DFT results

## SrMgZnIn2 (I-4m2)
WC results
E<sub>form</sub>: -0.29 eV atom⁻¹

## hexagonal Ta<sub>3</sub>IrGa<sub>5</sub> (P-62m)
LDA results
E<sub>form</sub>: -0.20 eV atom⁻¹

## monoclinic Cd<sub>3</sub>PbSn<sub>2</sub>Se<sub>4</sub>Te<sub>2</sub> (C2)
r2SCAN results
E<sub>form</sub>: -0.49 eV atom⁻¹

## hexagonal Ta<sub>2</sub>RuN (P-6m2)
BLYP results
E<sub>form</sub>: -0.55 eV atom⁻¹

## MgHfCu2Ga2 (P-3m1)
BEEF-vdW results
E<sub>form</sub>: -0.29 eV atom⁻¹

## rhombohedral CaCu (R-3m)
SevenNet-l3i5 (machine-learned potential) results
E<sub>form</sub>: -0.12 eV atom⁻¹

## tetragonal CaAg<sub>2</sub>S<sub>2</sub> (I4/mmm)
PBEsol results
E<sub>form</sub>: -0.74 eV atom⁻¹

## hexagonal Y<sub>3</sub>Pt<sub>2</sub>NiGa<sub>3</sub> (P-62m)
rev-vdW-DF2 results
remark: doubtful: it includes the strain energy of another functional's geometry
E<sub>form</sub>: -0.97 eV atom⁻¹